First-principles data

Task: estimate the GGA-PBEsol result for ZrGe2 (zirconium germanide) in I4/mmm, No. 139.
Answer: mean density of states in a window of roughly ±0.2 eV centred on EF 0.989 states/eV per atom, average electron speed at the Fermi level 3.897 10⁵ m/s and total energy with respect to the P6222 structure 192.1 meV/atom

Task: estimate the vdW-DF2 result for BaMnNiP2 (barium manganese nickel phosphide) in I-4m2, No. 119 (shear strain of +4.5% between the [001] and [100] directions).
Answer: mean density of states in a window of roughly ±0.2 eV centred on EF 0.667 states/eV per atom, energy difference ΔE with respect to the unstrained lattice 4.512 meV/atom and τ_shear 1.611 GPa

Task: estimate the WC result for the Co-Pd compound CoPd3 in Cmmm, No. 65.
Answer: mean density of states in a window of roughly ±0.2 eV centred on EF 1.379 states/eV per atom, average electron speed at the Fermi level 2.573 10⁵ m/s, spin polarization P close to the Fermi level -65.54 % and max. atomic spin moment ms 2.081 μ_B
Measurements on CoPd3 (phase not stated) find an ordered moment of 2 μB (for Co, neutron diffraction).

Q: What does rev-vdW-DF2 give for Zn4SnSSe4 in R3m, No. 160?
A: The mean density of states in a window of roughly ±0.2 eV centred on EF is 0.124 states/eV per atom.

Task: estimate the optPBE-vdW result for Pb4Ge3Sn in Cmm2, No. 35 (under biaxial strain of +2% in the (100) plane).
Answer: mean density of states in a window of roughly ±0.2 eV centred on EF 0.318 states/eV per atom

Q: What does v2-sregTM give for the Y-Ti-Pt compound YTiPt6 in P4/mmm, No. 123?
A: The mean density of states in a window of roughly ±0.2 eV centred on EF is 0.475 states/eV per atom.

Q: What does r²SCAN give for MgSc3S in Cmcm?
A: The mean density of states in a window of roughly ±0.2 eV centred on EF is 0.802 states/eV per atom.

Q: What does HSE give for Ca6In2O (calcium indium oxide) in Fm-3m, No. 225 (under biaxial strain of -1% in the (110) plane)?
A: The mean density of states in a window of roughly ±0.2 eV centred on EF is 0.879 states/eV per atom, the energy difference ΔE with respect to the unstrained lattice is 1.302 meV/atom and the average of the two in-plane principal stresses (tension taken as positive) is -0.739 GPa.

Q: What does GGA-PBEsol give for the Pt-Au-Pb compound PtAuPb2 in R-3m, No. 166?
A: The mean density of states in a window of roughly ±0.2 eV centred on EF is 0.431 states/eV per atom, the average electron speed at the Fermi level is 10.44 10⁵ m/s and the total energy with respect to the P-3m1 structure is 136.3 meV/atom.

Task: estimate the GGA-PBEsol result for Sr2Os4GeP3 in Amm2 (at 6 GPa).
Answer: mean density of states in a window of roughly ±0.2 eV centred on EF 0.377 states/eV per atom

Q: What does WC give for CdRuNi2C (cadmium ruthenium nickel carbide) in P4/mmm, No. 123 (+4.5% uniaxial strain parallel to [100])?
A: The mean density of states in a window of roughly ±0.2 eV centred on EF is 0.489 states/eV per atom.

Task: estimate the GGA-PBEsol result for Sc2TiN3 (scandium titanium nitride) in P-3m1, No. 164.
Answer: mean density of states in a window of roughly ±0.2 eV centred on EF 0.221 states/eV per atom

Task: estimate the r²SCAN result for Al2TeS in P4/mmm, No. 123.
Answer: mean density of states in a window of roughly ±0.2 eV centred on EF 0.327 states/eV per atom and average electron speed at the Fermi level 8.627 10⁵ m/s

Q: What does GGA-PBEsol give for BiAuF6 (bismuth gold fluoride) in Fm-3m, No. 225?
A: The mean density of states in a window of roughly ±0.2 eV centred on EF is 0.444 states/eV per atom.

Q: What does GGA-PBEsol give for Pd2Al in I4/mcm?
A: The mean density of states in a window of roughly ±0.2 eV centred on EF is 0.368 states/eV per atom.

Task: estimate the GGA-PBEsol result for IrNiPd4 in Amm2.
Answer: mean density of states in a window of roughly ±0.2 eV centred on EF 1.877 states/eV per atom, spin polarization P close to the Fermi level -33.85 % and max. atomic spin moment ms 0.881 μ_B

Q: What does GGA-PBEsol give for TaAsTe in P4/nmm, No. 129?
A: The mean density of states in a window of roughly ±0.2 eV centred on EF is 0.591 states/eV per atom.

Q: What does r2SCAN+rVV10 give for the Fe-Pd-Ni compound Fe2Pd3Ni3 in Pmmm, No. 47 (under biaxial strain of -3% in the (001) plane)?
A: The mean density of states in a window of roughly ±0.2 eV centred on EF is 0.611 states/eV per atom, the spin polarization P close to the Fermi level is -58.06 %, the max. atomic spin moment ms is 3.392 μ_B, the orbital moment of the most magnetic element is 0.047 μ_B, the energy difference ΔE with respect to the unstrained lattice is 20.96 meV/atom and the average of the two in-plane principal stresses (tension taken as positive) is -9.480 GPa.

Q: What does HSE give for the Mo-Ni compound MoNi7 in P-6m2, No. 187?
A: The mean density of states in a window of roughly ±0.2 eV centred on EF is 0.545 states/eV per atom, the G_VRH is 82.30 GPa, the E_VRH is 220.8 GPa, the single-crystal elastic constant C11 is 362.9 GPa, the single-crystal elastic constant C12 is 184.3 GPa and the single-crystal elastic constant C13 is 147.9 GPa.

Task: estimate the WC result for Tl2Se (thallium selenide) in P-3m1, No. 164.
Answer: mean density of states in a window of roughly ±0.2 eV centred on EF 0.063 states/eV per atom, G_VRH 10.05 GPa, E_VRH 26.26 GPa, single-crystal elastic constant C11 43.25 GPa, single-crystal elastic constant C12 12.78 GPa and single-crystal elastic constant C13 20.10 GPa

Q: What does r²SCAN give for the Nb-Ni compound Nb3Ni2 in P6_3/mmc, No. 194 (lattice fixed to that of Nb3Pt2)?
A: The mean density of states in a window of roughly ±0.2 eV centred on EF is 1.237 states/eV per atom, the G_VRH is 27.61 GPa, the E_VRH is 74.35 GPa, the single-crystal elastic constant C11 is 107.3 GPa, the single-crystal elastic constant C12 is 70.55 GPa and the single-crystal elastic constant C13 is 63.42 GPa.

Q: What does r²SCAN give for the Nd-Ir-In-Ga compound NdIrInGa4 in P4/mmm, No. 123 (remark: doubtful: the run may have ended in a false, metastable or unconverged electronic or spin state)?
A: The mean density of states in a window of roughly ±0.2 eV centred on EF is 2.022 states/eV per atom, the spin polarization P close to the Fermi level is 19.39 % and the max. atomic spin moment ms is 0.313 μ_B.

Task: estimate the DFT-LDA result for CdHf2Mo in P4/mmm.
Answer: mean density of states in a window of roughly ±0.2 eV centred on EF 0.743 states/eV per atom and average electron speed at the Fermi level 3.885 10⁵ m/s

Q: What does revTPSS give for TiNiGe (titanium nickel germanide) in P-62m, No. 189 (biaxially strained by +1.6% in the (10-10) plane, cell otherwise fixed)?
A: The mean density of states in a window of roughly ±0.2 eV centred on EF is 0.680 states/eV per atom.